DFT results

formula & symmetry & method & result \\
\hline
Cs$_2$MnTaS$_4$ & #70 & r²SCAN+rVV10 & magnetisation 0.19 T \\
Fr2LiMoF6 & Fm-3m & r²SCAN+U & magnetisation 0.20 T \\
Eu$_2$YTaO$_7$ & #63 & r2SCAN meta-GGA & magnetisation 0.94 T \\
CaCeH5 & I41md & r2SCAN meta-GGA & magnetisation 0.14 T; spin polarisation at Fermi level 81 % \\
Ni2CoAl & F-43m & r2SCAN meta-GGA & magnetisation 0.64 T; spin polarisation at Fermi level -59 % \\
Mn$_2$NbAl & #225 & r2SCAN meta-GGA & magnetisation 1.01 T; spin polarisation at Fermi level 2 % \\
Ti$_2$RhCu$_3$ & #70 & r2SCAN meta-GGA & magnetisation 0.12 T; spin polarisation at Fermi level 21 % \\
Na3VCl6 & C2 & r²SCAN+U+rVV10 & magnetisation 0.098 T \\
ScNpTiO6 & P42nm & r2SCAN meta-GGA & magnetisation 0.21 T \\
Ti$_5$VMn$_6$ & #71 & r2SCAN meta-GGA & magnetisation 0.35 T; spin polarisation at Fermi level -68 % \\
K$_2$Np$_2$HfSe$_6$ & #12 & r²SCAN+rVV10 & magnetisation 0.28 T \\
Cs$_3$WCl$_2$F$_6$ & #12 & r²SCAN+U & magnetisation 0.033 T \\
Pd2PtAg & R3m & r2SCAN meta-GGA & magnetisation 0.13 T; spin polarisation at Fermi level -8 % \\
Mn3C & Pnma & r2SCAN meta-GGA & magnetisation 0.73 T; spin polarisation at Fermi level -18 % \\
Fe$_3$Ni$_6$Ir & #11 & r2SCAN meta-GGA & magnetisation 1.44 T; spin polarisation at Fermi level -50 % \\
Tl$_3$MnPu$_2$Te$_6$ & #12 & r²SCAN+rVV10 & magnetisation 0.41 T; spin polarisation at Fermi level 84 % \\
EuLuSi$_4$N$_7$ & #186 & r2SCAN meta-GGA & magnetisation 0.54 T \\
PtInF6 & C2/m & r²SCAN+rVV10 & magnetisation 0.11 T \\
RaCo$_2$P$_2$ & #139 & r2SCAN meta-GGA & magnetisation 0.14 T; spin polarisation at Fermi level 41 % \\
LaCoNi$_2$ & #160 & r2SCAN meta-GGA & magnetisation 0.34 T; spin polarisation at Fermi level 0.0 % \\
tetragonal AlMg30O32Ti & No. 123 & r²SCAN+U & magnetisation 0.059 T \\
YCo$_4$Sn$_4$Ge$_2$ & #121 & r2SCAN meta-GGA & magnetisation 0.083 T; spin polarisation at Fermi level 17 % \\
NaTi$_2$Cl$_6$ & #12 & r²SCAN+U & magnetisation 0.16 T \\
C24H24Cl2CuN8O10 & P-1 & r²SCAN+rVV10 & magnetisation 0.017 T \\